Calculated properties

the oxidation of the Si-Si bond in the silicon cluster model Si(SiH3)2F-SiH3 by aqueous H2O2/HF (3 further explicit waters, etchant at 1 mol/L, its parts already together, multistep oxidation) was studied in PBE0-D3(BJ)/SMD//B3LYP-D4 (remark: this method missed its lab check; the change with temperature is unreliable), where its log10 of the Eyring rate per bond in s⁻¹ (80 °C, 1 mol/L of preassociated etchant) equals -0.9. Within PBE0-D3(BJ)/SMD//B3LYP-D4, the aqueous cleavage of the Sn-O bond of Sn(CH3)(OH)2-OSn(OH)2CH3 (a cluster model of a tin-oxo resist) by HF with H3O⁺ (3 further explicit waters, etchant at 1 mol/L, its parts already together, a path on which the metal first binds the new group) (remark: this method missed its lab check; the change with temperature is unreliable; the metal has fewer neighbors than in many solids, so may react far more easily than its film; the metal may hold too few waters; ωB97M-V's barriers on metals are below measured ones; forms with a further bridge, which can be much lower, were left out) is found to have a log10 of the Eyring rate per bond in s⁻¹ (80 °C, 1 mol/L of preassociated etchant) of 7.5. the aqueous cleavage of the Sn-O bond of Sn(OH)3-OIn(OH)2(H2O) (a cluster model of an oxide of In, Ga, Zn or Sn, such as IGZO or ITO) by H3PO4 (3 further explicit waters, etchant at 1 mol/L, a path on which the metal first binds the new group) was studied in r2SCAN-D4/SMD//B3LYP-D4 (remark: this method missed its lab check; the change with temperature is unreliable; the metal has fewer neighbors than in many solids, so may react far more easily than its film; the metal may hold too few waters; ωB97M-V's barriers on metals are below measured ones; forms with a further bridge, which can be much lower, were left out), where its log10 of the Eyring rate per bond in s⁻¹ (80 °C, 1 mol/L of etchant) equals 3.7 and its log10 of the Eyring rate per bond in s⁻¹ (160 °C, 1 mol/L of etchant) equals 5.3. Within r2SCAN-D4/SMD//B3LYP-D4, HCl-induced splitting of AlCl2(H2O)-NHAl(OH)2(H2O) (AlN model cluster) at its Al–N bond under aqueous conditions (3 further explicit waters, etchant at 1 mol/L, its parts already together, a path on which the metal first binds the new group) (remark: this method missed its lab check; the change with temperature is unreliable; a structure keeps a stray imaginary mode; the metal has fewer neighbors than in many solids, so may react far more easily than its film; the metal may hold too few waters; ωB97M-V's barriers on metals are below measured ones; forms with a further bridge, which can be much lower, were left out) is found to have a log10 of the Eyring rate per bond in s⁻¹ (80 °C, 1 mol/L of preassociated etchant) of 0.3. the aqueous cleavage of the Si-B bond of SiH2(OH)-BH3⁻ (a cluster model of boron-doped silicon) by water (helped by NH3) (3 further explicit waters, etchant at 1 mol/L, direct path with no adduct) was studied in PBE0-D3(BJ)/SMD//B3LYP-D4 (remark: this method missed its lab check; the change with temperature is unreliable), where its log10 of the Eyring rate per bond in s⁻¹ (80 °C, 1 mol/L of etchant) equals -8.1. Within PBE0-D3(BJ)/SMD//B3LYP-D4, HF-induced splitting of Zr(OH)3-OZr(OH)3 (ZrO2 model cluster) at its Zr–O bond under aqueous conditions (2 further explicit waters, etchant at 1 mol/L, a path on which the metal first binds the new group) (remark: this method missed its lab check; the change with temperature is unreliable; the metal has fewer neighbors than in many solids, so may react far more easily than its film; the metal may hold too few waters; ωB97M-V's barriers on metals are below measured ones; forms with a further bridge, which can be much lower, were left out) is found to have a log10 of the Eyring rate per bond in s⁻¹ (80 °C, 1 mol/L of etchant) of 5.4. Within ωB97M-V/SMD//B3LYP-D4, the oxidation of the Ge–Si bond in the SiGe cluster model Ge(SiH3)(OH)2-SiH3 by H2O2 in aqueous solution (1 further explicit water, etchant at 1 mol/L, multistep oxidation) (remark: this method missed its lab check; the change with temperature is unreliable; ωB97M-V's barriers for Ge and SiGe are far above those from measured etch rates) is found to have a log10 of the Eyring rate per bond in s⁻¹ (80 °C, 1 mol/L of etchant) of -2.1. the aqueous cleavage of the Si-Si bond of Si(OH)3-SiH2PH2 (a cluster model of phosphorus-doped silicon) by HF2⁻ (3 further explicit waters, etchant at 1 mol/L, associative path) was studied in ωB97M-V/C-PCM//B3LYP-D4 (remark: this method missed its lab check; the change with temperature is unreliable), where its log10 of the Eyring rate per bond in s⁻¹ (80 °C, 1 mol/L of etchant) equals 3.6. the breaking of the Ga-O bond in a cluster model of Ga2O3, GaF2(H2O)-OGa(OH)2(H2O), by HF with H3O⁺ participation in the aqueous phase (3 further explicit waters, etchant at 1 mol/L, its parts already together, a path on which the metal first binds the new group) was studied in ωB97M-V/C-PCM//B3LYP-D4 (remark: this method missed its lab check; the change with temperature is unreliable; the metal has fewer neighbors than in many solids, so may react far more easily than its film; the metal may hold too few waters; ωB97M-V's barriers on metals are below measured ones; forms with a further bridge, which can be much lower, were left out), where its log10 of the Eyring rate per bond in s⁻¹ (80 °C, 1 mol/L of preassociated etchant) equals 3.5. the aqueous cleavage of the Si-Si bond of SiH(NH2)2-SiH3 (a cluster model of silicon-rich nitride) by water (3 further explicit waters, in pure water, associative path) was studied in DLPNO-CCSD(T)/CBS//B3LYP-D4 plus ωB97M-V/SMD solvation (remark: this method missed its lab check; the change with temperature is unreliable), where its log10 of the Eyring rate per bond in s⁻¹ (80 °C, in pure water) equals -1.1 and its log10 of the Eyring rate per bond in s⁻¹ (160 °C, in pure water) equals 0.0. Within LC-ωPBE-D3(BJ)/SMD//B3LYP-D4, the aqueous oxidation of the Ge-Ge bond of Ge(GeH3)2(OH)-GeH3 (a cluster model of germanium) by peracetic acid with HF (3 further explicit waters, etchant at 1 mol/L, its parts already together, multistep oxidation) (remark: this method missed its lab check; the change with temperature is unreliable; ωB97M-V's barriers for Ge and SiGe are far above those from measured etch rates) is found to have a log10 of the Eyring rate per bond in s⁻¹ (80 °C, 1 mol/L of preassociated etchant) of -6.6. Si–N bond cleavage in Si(OH)2F-NHSiH3 (a silicon nitride cluster model) by OH⁻ with N(CH3)4⁺ in aqueous solution (3 further explicit waters, etchant at 1 mol/L, its parts already together, associative path) was studied in PBE0-D3(BJ)/SMD//B3LYP-D4 (remark: this method missed its lab check; the change with temperature is unreliable; ωB97M-V's Si-N barriers are far below those from measured etch rates), where its log10 of the Eyring rate per bond in s⁻¹ (80 °C, 1 mol/L of preassociated etchant) equals 2.8.